| Compound | System | Method | Remark | Bader effective charge of titanium in the ground state [e] |
|---|---|---|---|---|
| TiO₂(110) (rutile, clean surface) | surface Ti atom (bonded to 5 O, and to O of the adsorbate; 1.3 Å below the adsorbate-free surface's top heavy atom; one of 2 alike) beside reacted hexafluoroacetylacetone (enol) (split into C5HF6O2 (on Ti) and H (on O)), 0.87 nm⁻² coverage | r²SCAN on r²SCAN+rVV10 geometries | other products may be lower | 2.34 |